DFT results

HCl adsorbed on bare MgO(100), coverage 0.71 per nm², reacted: split into Cl (on Mg) and H (on O), 1 Cl-H bond opened by r²SCAN+rVV10 -> shortest Cl(adsorbate)-Mg(surface) bond length 2.48 angstrom, shortest H(adsorbate)-O(surface) bond length 1.01 angstrom, shortest hydrogen bond donated by surface O-H groups, H···Cl distance 1.92 angstrom